DFT results

We ran r²SCAN on SrRh6SiP3 (P-6m2) and found that its mean Sr Bader volume is 15.1 Å3, its mean Rh Bader volume is 15.3 Å3, its mean Si Bader volume is 9.3 Å3 and its mean P Bader volume is 14.3 Å3.